First-principles data

compound; symmetry; case; functional; remark; isotropic ⁶⁹Ga hyperfine coupling a [MHz]; axial ⁶⁹Ga hyperfine coupling b (A∥ = a + 2b) [MHz]
GaN; -; scandium–nitrogen complex (Sc_Ga–N_i), charge 0, spin 1/2, about C1 symmetry, nucleus: Ga with 4 N at 1.92 to 1.94 Å, 2.75 Å from the atom with the most spin; hybrid DFT (HSE06); the isotropic part lacks core polarization; 164; 18.1
β-Ga2O3; C2/m; Ti on Ga's site, charge 0, spin 1/2, on the Ga site with 6 O at a mean 2.00 Å, about Cs symmetry, nucleus: Ga with 4 O at 1.82 to 1.86 Å, 3.32 Å from the atom with the most spin, mean of 2 alike; DD-PBE0 on HSE06 geometries; "rough, as it's sensitive to the k-mesh; the isotropic part lacks core polarization"; 41.8; 1.36